{"compound": "rhombohedral Ag6Cu", "space_group": "R-3m", "method": "EAM (force field)", "G_VRH [GPa]": 32.20, "Young's modulus (Voigt–Reuss–Hill average) [GPa]": 87.98, "elastic stiffness constant C11 [GPa]": 162.7, "elastic stiffness constant C12 [GPa]": 86.21, "elastic stiffness constant C13 [GPa]": 77.82, "elastic stiffness constant C33 [GPa]": 177.0}
{"compound": "orthorhombic CsPO2H2", "space_group": "Pnma", "system": "phosphorus-site silicon, substituted fraction x = 1/8", "method": "PBEsol", "net magnetic moment of the simulation cell (spin only) [Bohr magnetons]": 1, "largest atomic spin magnetic moment [Bohr magnetons]": 0.216}
{"compound": "Pt6NiZn2", "space_group": "Fmmm", "system": "(001) surface, 11.7 Å film", "method": "HSE06", "remark": "doubtful: it includes the strain energy of another functional's geometry", "surface formation energy [J/m2]": 1.86}
{"compound": "orthorhombic Ba2LaPd4Sn3", "space_group": "C222", "system": "barium-site calcium, substituted fraction x = 1/6", "method": "r2SCAN", "unit cell dimension a [Å]": 6.780, "unit-cell parameter b [Å]": 6.792, "lattice constant c [Å]": 11.11, "mean dopant-site bond length (CN = 17) [Å]": 3.632, "volume change per atom [%]": -1.085}
{"compound": "monoclinic CoCu2Al", "space_group": "C2/m", "system": "(010) surface plane, 6.7 Å slab", "method": "HSE06", "remark": "doubtful: it includes the strain energy of another functional's geometry", "surface formation energy [J/m2]": 1.62}
{"compound": "FeIr2Pt", "system": "(100) film, about 8 Å thick", "method": "r2SCAN", "near-Fermi-level density of states (DOS, window half-width ≈ 0.2 eV) [states/eV per atom]": 0.826, "degree of spin polarisation around EF [%]": -9.04, "largest atomic spin magnetic moment [Bohr magnetons]": 3.304}
{"compound": "hexagonal ScPt2Zn3", "space_group": "P6/mmm", "system": "neutral zinc-on-platinum antisite defect, cell size N_atoms = 36", "method": "HISS", "near-Fermi-level density of states (DOS, window half-width ≈ 0.4 eV) [states/eV per atom]": 0.380}
{"compound": "BaAgCrTe3", "space_group": "P21/m", "system": "(010) surface, 8.5 Å film", "method": "HISS", "remark": "doubtful: the k-points may have missed a band edge, or a crossing of bands", "ionization potential [eV]": 4.41}
{"compound": "cristobalite-type GeO2", "space_group": "P41212", "method": "LDA+U", "calculated widest band gap in the vicinity of the Fermi level [eV]": 3.418, "calculated E_gap (HOMO-LUMO) [eV]": 3.418, "measured": "GeO2 (rutile, P42/mnm): band gap = 4.68 eV"}
{"compound": "triclinic In3Ga3P2As4", "space_group": "P1", "system": "neutral arsenic vacancy (site 3 of 4), 24-atom supercell, referenced to the pure elements", "method": "r²SCAN+D4+SOC", "remark": "doubtful: it includes the strain energy of another functional's geometry", "ΔEf [eV]": 2.52}
{"compound": "tetragonal MgAgCu2", "space_group": "I-4m2", "method": "MACE-MPA-0 (machine-learned potential)", "G_VRH [GPa]": 21.70, "Young's modulus (Voigt–Reuss–Hill average) [GPa]": 60.00, "elastic stiffness constant C11 [GPa]": 93.51, "elastic stiffness constant C12 [GPa]": 88.85, "elastic stiffness constant C13 [GPa]": 74.78, "elastic stiffness constant C33 [GPa]": 102.5}
{"compound": "tetragonal Ba4MgIn", "space_group": "P4/mmm", "system": "neutral barium vacancy (4-fold site), cell size N_atoms = 24", "method": "optB88-vdW", "near-Fermi-level density of states (DOS, window half-width ≈ 0.4 eV) [states/eV per atom]": 1.159}
{"compound": "triclinic Sr7CaNi4", "space_group": "P1", "method": "r2SCAN", "near-Fermi-level density of states (DOS, window half-width ≈ 0.4 eV) [states/eV per atom]": 0.891, "E_mix (ref. Ca2Ni and Sr2Ni, both C2/m) [meV atom⁻¹]": 4.173}
{"compound": "tetragonal TiS2", "space_group": "I41/amd", "system": "titanium-site scandium, substituted fraction x = 1/8", "method": "optB88-vdW", "ΔE_sub [eV]": -0.36}
{"compound": "monoclinic Ca2RuRhO6", "space_group": "C2/m", "system": "(110) surface plane, 11.9 Å slab", "method": "WC", "remark": "doubtful: it includes the strain energy of another functional's geometry", "surface formation energy [J/m2]": 1.74}
{"compound": "Fr2PdBr6", "space_group": "Fm-3m", "method": "PBEsol", "remark": "without LO-TO splitting", "highest-frequency Γ mode without LO–TO splitting [1/cm]": 254}
{"compound": "SiSn", "space_group": "C2", "system": "(100) surface, 13.2 Å film, hydrogen-capped", "method": "HSE06", "calculated energy band gap [eV]": 1.62}
{"compound": "Ti6NiAg3Al2", "space_group": "I4mm", "method": "r2SCAN", "mean atomic volume [Å³ per atom]": 16.0}
{"compound": "Mg3ZnTe4", "space_group": "Cm", "method": "evGW0@r²SCAN", "calculated energy band gap [eV]": 3.23}
{"compound": "hexagonal Pt2Pd7", "space_group": "P-62m", "system": "(10-10) surface plane, 13.1 Å slab", "method": "HSE06", "remark": "doubtful: it includes the strain energy of another functional's geometry", "surface formation energy [J/m2]": 1.41}
{"compound": "Cs2BiF6", "space_group": "P-3m1", "system": "neutral F vacancy, 27-atom cell", "method": "MS0", "remark": "doubtful: the average over energy may be far from the value at the Fermi level itself, and can even change the other way", "near-Fermi-level density of states (DOS, window half-width ≈ 0.4 eV) [states/eV per atom]": 0.185}
{"compound": "Chevrel-phase Mo3S4", "system": "sulfur-site bromine (3-fold site), substituted fraction x = 1/16", "method": "optB86b-vdW", "remark": "doubtful: it includes the strain energy of another functional's geometry", "ΔE_sub [eV]": -0.21}
{"compound": "monoclinic Ti2NbGe", "space_group": "P21/m", "method": "PBEsol", "near-Fermi-level density of states (DOS, window half-width ≈ 0.4 eV) [states/eV per atom]": 0.874, "highest Γ-point phonon frequency of the simulation cell [1/cm]": 276.4, "E_mix (ref. Ti3Ge and Nb3Ge, both Cmcm) [meV atom⁻¹]": 8.803}
{"compound": "orthorhombic Sc2Zn", "space_group": "Pnma", "system": "(100) surface plane, 6.1 Å slab", "method": "r2SCAN", "WF [eV]": 2.87}